Calculated properties

Crystal; Symmetry; Theory; Volumetric mass density [g/cm3]; Energy relative to competing phases [meV/atom]; E_coh per atom [eV per atom]; N(EF) [per eV per atom]
V6RuTl; Pm-3, No. 200; r2SCAN; 8.90; 208; 4.54; 0.98